Simulation summary

Compound, Symmetry, measured, Method, Remark, ΔHf [eV/atom]
Hf2ZrW2N5, Imm2, -, PET-OMat-S (machine-learned potential), -, -1.07
scotlandite (PbSO3), -, "PbSO3 (phase not stated): formation enthalpy -669.9 kJ/mol, or -1.389 eV/atom (298 K)", LAK, doubtful: it includes the strain energy of another functional's geometry, -1.58